Computed values

crystal	case	theory	remark	result
the aqueous oxidation of the Ge-Sn bond of GeH2(OH)-SnH3 (a cluster model of GeSn) by peracetic acid	3 further explicit waters, etchant at 1 mol/L, one-step oxidation	r²SCAN-D4/SMD//B3LYP-D4	this method missed its lab check; B3LYP-D4 and ωB97M-V disagree, so the saddle may be misplaced	Gibbs free energy of activation ΔG‡ at 25 °C for the greatest climb from the reactants or any previously reached minimum 64.3 kJ/mol; per-bond log10 TST rate (rate in s⁻¹) for 1 M etchant at T = 25 °C 1.5
Si-O bond breaking by HF2⁻ (aqueous, SiO_xN_y cluster model Si(NH2)2(OH)-OSiH3)	explicit solvation by 3 further H2O, 1 mol/L etchant, second pathway other than the lowest identified, proceeding associatively	ωB97M-V/C-PCM//B3LYP-D4	this method missed its lab check	Gibbs free energy of activation ΔG‡ at 25 °C for the greatest climb from the reactants or any previously reached minimum 71.5 kJ/mol
breaking of the silicon-silicon bond in Si(SiH3)(OH)F-SiH3 (a molecular model of silicon) by the F⁻ ion in water	3 additional explicit water molecules, 1 M etchant, associative pathway, not the lowest path found	ωB97M-V/SMD//B3LYP-D4	this method missed its lab check	Gibbs free energy of activation ΔG‡ at 25 °C for the greatest climb from the reactants or any previously reached minimum 43.3 kJ/mol
attack of H3PO4(aq) that breaks the Si–N bond of Si(NH2)F2-NHSiH3 (a cluster representing silicon nitride)	3 additional explicit water molecules, 1 M etchant, associative pathway, not the lowest path found	r²SCAN-D4/SMD//B3LYP-D4	this method missed its lab check; the vibrations don't confirm a saddle; ωB97M-V's Si-N barriers are far below those from measured etch rates	Gibbs free energy of activation ΔG‡ at 25 °C for the greatest climb from the reactants or any previously reached minimum 39.3 kJ/mol
HF2⁻ attack on a GeH(GeH3)(SiH3)-SiH3 cluster representing SiGe with Ge–Si bond rupture in aqueous medium	explicit solvation by 3 extra waters, 1 molar etchant, direct channel, not via an adduct	ωB97M-V/C-PCM//B3LYP-D4	this method missed its lab check; ωB97M-V's barriers for Ge and SiGe are far above those from measured etch rates	Gibbs free energy of activation ΔG‡ at 25 °C for the greatest climb from the reactants or any previously reached minimum 177.9 kJ/mol; per-bond log10 TST rate (rate in s⁻¹) for 1 M etchant at T = 25 °C -18.4
the aqueous cleavage of the Si-Si bond of Si(OH)3-SiH2CH3 (a cluster model of carbon-doped silicon) by OH⁻	3 further explicit waters, etchant at 1 mol/L, associative path	DLPNO-CCSD(T)/CBS//B3LYP-D4 plus ωB97M-V/SMD solvation	this method missed its lab check; B3LYP-D4 and ωB97M-V disagree, so the saddle may be misplaced	Gibbs free energy of activation ΔG‡ at 25 °C for the greatest climb from the reactants or any previously reached minimum 53.3 kJ/mol; per-bond log10 TST rate (rate in s⁻¹) for 1 M etchant at T = 25 °C 3.5
the aqueous cleavage of the Si-Si bond of Si(OH)3-SiH3 (a cluster model of silicon) by OH⁻	6 further explicit waters, etchant at 1 mol/L, an alternative to the lowest path found, associative path	ωB97M-V/C-PCM//B3LYP-D4	this method missed its lab check	Gibbs free energy of activation ΔG‡ at 25 °C for the greatest climb from the reactants or any previously reached minimum 52.8 kJ/mol
the aqueous cleavage of the Si-N bond of Si(NH2)3-NHSiH3 (a cluster model of silicon nitride) by water (helped by H2PO4⁻)	3 further explicit waters, etchant at 1 mol/L, an alternative to the lowest path found, associative path	ωB97M-V/SMD//B3LYP-D4	this method missed its lab check; ωB97M-V's Si-N barriers are far below those from measured etch rates	Gibbs free energy of activation ΔG‡ at 25 °C for the greatest climb from the reactants or any previously reached minimum 47.1 kJ/mol
Zn(OH)(H2O)2-OGa(OH)2(H2O) + OH⁻ reaction in water (Zn-O cleavage, cluster model of In, Ga, Zn or Sn oxide, e.g. IGZO, ITO)	hydrolysis in 1 M etchant with 3 extra explicit solvent waters	ωB97M-V/SMD//B3LYP-D4	this method missed its lab check; the metal has fewer neighbors than in many solids, so may react far more easily than its film; the metal may hold too few waters; ωB97M-V's barriers on metals are below measured ones; forms with a further bridge, which can be much lower, were left out	Gibbs free energy of activation ΔG‡ at 25 °C for the greatest climb from the reactants or any previously reached minimum 27.7 kJ/mol; per-bond log10 TST rate (rate in s⁻¹) for 1 M etchant at T = 25 °C 7.9
aqueous cleavage of the B-N bond of B(NH2)(OH)-NHB(NH2)2 (a cluster model of boron nitride) by acid hydrolysis with H3O⁺	3 additional explicit water molecules, 1 M etchant, associative pathway, not the lowest path found	PBE0-D3(BJ)/SMD//B3LYP-D4	this method missed its lab check	Gibbs free energy of activation ΔG‡ at 25 °C for the greatest climb from the reactants or any previously reached minimum 41.5 kJ/mol
the aqueous cleavage of the B-O bond of B(OH)2-OSi(OH)3 (a cluster model of borosilicate glass) by H2O2 (keeping its O-O bond)	3 further explicit waters, etchant at 1 mol/L, associative path	r²SCAN-D4/SMD//B3LYP-D4	this method missed its lab check	Gibbs free energy of activation ΔG‡ at 25 °C for the greatest climb from the reactants or any previously reached minimum 47.5 kJ/mol; per-bond log10 TST rate (rate in s⁻¹) for 1 M etchant at T = 25 °C 4.5
Mo–O bond cleavage in MoO2(OH)-OMoO2OH (a cluster model of MoO3) by F⁻ in aqueous solution	pathway with the entering group first bound to the metal, at 1 M etchant with 3 more explicit waters	LC-ωPBE-D3(BJ)/SMD//B3LYP-D4	this method missed its lab check; the vibrations don't confirm a saddle; the metal has fewer neighbors than in many solids, so may react far more easily than its film; the metal may hold too few waters; ωB97M-V's barriers on metals are below measured ones; forms with a further bridge, which can be much lower, were left out	Gibbs free energy of activation ΔG‡ at 25 °C for the greatest climb from the reactants or any previously reached minimum 25.1 kJ/mol; per-bond log10 TST rate (rate in s⁻¹) for 1 M etchant at T = 25 °C 8.4
Si–N bond cleavage by HF together with H3O⁺ in the silicon nitride cluster model Si(OH)3-NHSiF3 in aqueous solution	1 M pre-complexed etchant, +3 explicit H2O, associative route	r²SCAN-D4/SMD//B3LYP-D4	this method missed its lab check; ωB97M-V's Si-N barriers are far below those from measured etch rates	Gibbs free energy of activation ΔG‡ at 25 °C for the greatest climb from the reactants or any previously reached minimum 50.0 kJ/mol; log10 of the reaction rate per bond in 1/s from the Eyring equation at 25 °C with the preassociated etchant complex at 1 M 4.0
Ge–Si bond oxidation in Ge(SiH3)F2-SiH3 (SiGe model cluster) by aqueous HO2⁻	1 M etchant, +3 explicit H2O, multi-step oxidation	PBE0-D3(BJ)/SMD//B3LYP-D4	this method missed its lab check; ωB97M-V's barriers for Ge and SiGe are far above those from measured etch rates	maximum Gibbs energy rise from the reactants or any on- or off-path minimum to a later transition state at 25 °C 58.9 kJ/mol; per-bond log10 TST rate (rate in s⁻¹) for 1 M etchant at T = 25 °C 2.5
aqueous cleavage of the Si-Cl bond of Si(OSiH3)(OH)2-Cl (a cluster model of SiO2 with leftover Cl) by acid hydrolysis with H3O⁺	plus 3 explicit H2O, etchant conc. 1 M, proceeding associatively	r²SCAN-D4/SMD//B3LYP-D4	this method missed its lab check; probably too high, as the hydronium must stay beside the bond	Gibbs free energy of activation ΔG‡ at 25 °C for the greatest climb from the reactants or any previously reached minimum 60.8 kJ/mol; per-bond log10 TST rate (rate in s⁻¹) for 1 M etchant at T = 25 °C 2.1
attack of H3PO4(aq) that breaks the Si–N bond of Si(NH2)3-NH2 (a cluster representing silicon nitride)	explicit solvation by 3 further H2O, 1 mol/L etchant, second pathway other than the lowest identified, proceeding associatively	DLPNO-CCSD(T)/CBS//B3LYP-D4 plus ωB97M-V/SMD solvation	this method missed its lab check; ωB97M-V's Si-N barriers are far below those from measured etch rates	Gibbs free energy of activation ΔG‡ at 25 °C for the greatest climb from the reactants or any previously reached minimum 47.8 kJ/mol
the aqueous cleavage of the Si-N bond of Si(NHSiH3)2(OH)-NHSiH3 (a cluster model of silicon nitride) by water (helped by H2PO4⁻)	3 further explicit waters, etchant at 1 mol/L, an alternative to the lowest path found, associative path	ωB97M-V/C-PCM//B3LYP-D4	this method missed its lab check; ωB97M-V's Si-N barriers are far below those from measured etch rates	Gibbs free energy of activation ΔG‡ at 25 °C for the greatest climb from the reactants or any previously reached minimum 76.7 kJ/mol
reaction of Ge(OH)3-OH with HCl in water that breaks the Ge-O bond	3 extra explicit H2O, [preassociated etchant] = 1 M, associative alternative to the lowest-energy path found	ωB97M-V/SMD//B3LYP-D4	this method missed its lab check	Gibbs free energy of activation ΔG‡ at 25 °C for the greatest climb from the reactants or any previously reached minimum 26.5 kJ/mol
the aqueous cleavage of the Si-O bond of Si(CH3)2(OH)-OSiH3 (a cluster model of a low-k organosilicate) by water	3 further explicit waters, in pure water, an alternative to the lowest path found, associative path	PBE0-D3(BJ)/SMD//B3LYP-D4	this method missed its lab check	Gibbs free energy of activation ΔG‡ at 25 °C for the greatest climb from the reactants or any previously reached minimum 124.2 kJ/mol
aqueous cleavage of the Sn-O bond of Sn(CH3)(OH)2-OSn(OH)2CH3 (a cluster model of a tin-oxo resist) by two HF	3 extra explicit H2O, [etchant] = 1 M (pre-associated), not the lowest path found, metal first coordinates the incoming group	LC-ωPBE-D3(BJ)/SMD//B3LYP-D4	this method missed its lab check; rough, as a constrained structure stands in for a saddle; the metal has fewer neighbors than in many solids, so may react far more easily than its film; the metal may hold too few waters; ωB97M-V's barriers on metals are below measured ones; forms with a further bridge, which can be much lower, were left out	Gibbs free energy of activation ΔG‡ at 25 °C for the greatest climb from the reactants or any previously reached minimum 42.9 kJ/mol
aqueous cleavage of the Si-O bond of Si(OH)3-OSO2OH (a cluster model of SiO2 in sulfuric acid) by water (helped by H3PO4)	3 additional explicit water molecules, 1 M etchant, associative pathway, not the lowest path found	ωB97M-V/C-PCM//B3LYP-D4	this method missed its lab check	Gibbs free energy of activation ΔG‡ at 25 °C for the greatest climb from the reactants or any previously reached minimum 36.9 kJ/mol
wet-etch step in which acid hydrolysis with H3O⁺(aq) breaks the B-O bond of B(OH)2-OSi(OH)3 (model cluster for borosilicate glass)	no further explicit waters, etchant at 1 mol/L, associative path	DLPNO-CCSD(T)/CBS//B3LYP-D4 plus ωB97M-V/SMD solvation	this method missed its lab check; with so few waters the separated reactants lie too high, so the etchant seems too reactive	Gibbs free energy of activation ΔG‡ at 25 °C for the greatest climb from the reactants or any previously reached minimum 80.1 kJ/mol; per-bond log10 TST rate (rate in s⁻¹) for 1 M etchant at T = 25 °C -1.2
the aqueous cleavage of the Si-N bond of SiH(OH)2-NHSiH3 (a cluster model of silicon nitride) by H3PO4	3 further explicit waters, etchant at 1 mol/L, an alternative to the lowest path found, associative path	PBE0-D3(BJ)/SMD//B3LYP-D4	this method missed its lab check; ωB97M-V's Si-N barriers are far below those from measured etch rates	Gibbs free energy of activation ΔG‡ at 25 °C for the greatest climb from the reactants or any previously reached minimum 45.0 kJ/mol
H3PO4-assisted Si(NH2)2F-NH2 + H2O reaction (aqueous Si–N cleavage, silicon nitride cluster model)	plus 3 explicit H2O, etchant conc. 1 M, proceeding associatively	PBE0-D3(BJ)/SMD//B3LYP-D4	this method missed its lab check; ωB97M-V's Si-N barriers are far below those from measured etch rates	maximum Gibbs energy rise from the reactants or any on- or off-path minimum to a later transition state at 25 °C 96.7 kJ/mol; per-bond log10 TST rate (rate in s⁻¹) for 1 M etchant at T = 25 °C -4.2